{"compound": "amorphous In-Ga-O with In:Ga = 1:1", "system": "36 Ga atoms, defect-free, quenched sample 6", "method": "r²SCAN", "remark": "not checked against measurements; a learned potential made the glass", "SD over atoms of the Ga 1s chemical shift (initial state) [eV]": 0.21, "minimum initial-state Ga 1s binding energy shift relative to the mean [eV]": -0.49, "highest Ga 1s binding energy shift from the atoms' average in the initial-state approximation [eV]": 0.39}
{"compound": "amorphous Ga-Zn-O with Ga:Zn = 5:1", "system": "60 Ga atoms, defect-free, quenched sample 8", "method": "r²SCAN", "remark": "not checked against measurements; a learned potential made the glass", "SD over atoms of the Ga 1s chemical shift (initial state) [eV]": 0.21, "minimum initial-state Ga 1s binding energy shift relative to the mean [eV]": -0.44, "highest Ga 1s binding energy shift from the atoms' average in the initial-state approximation [eV]": 0.39}
{"compound": "amorphous Ga-Zn-O with Ga:Zn = 2:1", "system": "48 Ga atoms, defect-free, quenched sample 4", "method": "r²SCAN", "remark": "not checked against measurements; a learned potential made the glass", "SD over atoms of the Ga 1s chemical shift (initial state) [eV]": 0.24, "minimum initial-state Ga 1s binding energy shift relative to the mean [eV]": -0.40, "highest Ga 1s binding energy shift from the atoms' average in the initial-state approximation [eV]": 0.47}